Compound & Symmetry & Case & Functional & Remark & Lowest stable charge state q [e] \\
\hline
beta-Si3N4 & P63/m & Ti on Si's site & r2SCAN with HSE06 band edges & the carriers may be the host's own; a charge may not be stable; this method missed its lab check & -2 \\
cubic AsIn$_{4}$P$_{3}$ & P$\bar{4}$3m & Ru interstitial (Ru$_{\mathrm{i}}$), an ordered alloy & HSE06 & a lower state may be missing; this method missed its lab check & 0.00 \\
2H-tungsten diselenide & P6$_{3}$/mmc & substitutional Si on the Se site (Si$_{\mathrm{Se}}$) & HSE06 & a charge may not be stable & -2 \\
zincblende GeSi & F$\bar{4}$3m & substitutional Ni on the Si site (Ni$_{\mathrm{Si}}$) & DD-RSH-CAM & a further charge may be stable; a charge may not be stable; this method missed its lab check & -2 \\
alpha-gallium(III) oxide & - & substitutional Al on the Ga site (Al$_{\mathrm{Ga}}$) & DD-RSH-CAM & - & 0.00 \\
1T-HfS2 & P-3m1 & Ge on S's site & HSE06 & a charge may not be stable; a further charge may be stable & -2 \\
B-tantala & C2/c & substitutional As on the Ta site (As$_{\mathrm{Ta}}$) & DD-RSH-CAM & - & -2 \\
3C-gallium phosphide & - & substitutional Sb on the Ga site (Sb$_{\mathrm{Ga}}$) & HSE06 & a charge may not be stable & -1 \\
h-boron nitride & - & As interstitial (As$_{\mathrm{i}}$) & r2SCAN+rVV10 with HSE06 band edges & a lower state may be missing; a further charge may be stable & -2 \\
2H-molybdenum diselenide & - & substitutional Zr on the Mo site (Zr$_{\mathrm{Mo}}$) & DD-RSH-CAM & - & -2 \\
zincblende cadmium sulphide & F$\bar{4}$3m & P interstitial (P$_{\mathrm{i}}$) & DD-RSH-CAM & a lower state may be missing; a further charge may be stable; the guest may have taken a host atom's site; this method missed its lab check & -1 \\
monoclinic Al$_{7}$N$_{8}$Sc & Cm & substitutional In on the Al site (In$_{\mathrm{Al}}$), an ordered alloy, on the 2a site with 4 N neighbours at a mean 1.91 Å & r2SCAN with HSE06 band edges & a charge may not be stable & -2 \\
bixbyite indium(III) oxide & - & Fe interstitial (Fe$_{\mathrm{i}}$) & r2SCAN with HSE06 band edges & a lower state may be missing; a further charge may be stable & 1 \\
rutile tin dioxide & P4$_{2}$/mnm & substitutional Ir on the Sn site (Ir$_{\mathrm{Sn}}$) & DD-RSH-CAM & - & -1 \\
monoclinic ZrO2 & P21/c & Ir on Zr's site & HSE06 & - & -3 \\
zincblende zinc telluride & - & substitutional Ru on the Zn site (Ru$_{\mathrm{Zn}}$) & r2SCAN+rVV10 with HSE06 band edges & - & -1 \\
sapphire (aluminum oxide) & - & Cl interstitial (Cl$_{\mathrm{i}}$) & r2SCAN with HSE06 band edges & a lower state may be missing; the guest may have taken a host atom's site; a further charge may be stable & -1 \\
tausonite (STO) & - & substitutional Mg on the Sr site (Mg$_{\mathrm{Sr}}$) & DD-RSH-CAM & - & 0.00 \\
monoclinic Al$_{7}$BN$_{8}$ & Cm & Mg interstitial (Mg$_{\mathrm{i}}$), an ordered alloy & HSE06 & a lower state may be missing; the guest may have taken a host atom's site; the carriers may be the host's own; a further charge may be stable; this method missed its lab check & 0.00 \\
sinoite (disilicon dinitride oxide) & - & substitutional Ru on the Si site (Ru$_{\mathrm{Si}}$) & HSE06 & a further charge may be stable; the carriers may be the host's own; a charge may not be stable & -4 \\
rutile magnesium fluoride & P4$_{2}$/mnm & As interstitial (As$_{\mathrm{i}}$) & DD-RSH-CAM & a lower state may be missing; this method missed its lab check & -3 \\
ferroelectric LiNbO3 & R3c & Zn on Nb's site & HSE06 & a charge may not be stable; a further charge may be stable & -3 \\
zincblende boron phosphide & - & Co interstitial (Co$_{\mathrm{i}}$) & HSE06 & a lower state may be missing; a charge may not be stable; this method missed its lab check & -1 \\
tetragonal perovskite BTO & - & substitutional Co on the Ti site (Co$_{\mathrm{Ti}}$) & HSE06 & the perfect host is probably unstable at 0 K; a charge may not be stable; this method missed its lab check & -3 \\